| compound | space group | system | theory | average O 1s binding energy in the initial-state approximation [eV] | range of initial-state O 1s binding energies across sites [eV] |
|---|---|---|---|---|---|
| C2A | Pbam | element: O | r2SCAN, initial state alone | 526.56 | 0.20 |
| rhombohedral barium metatitanate | - | element: O | r2SCAN, initial state alone | 526.47 | 0.00 |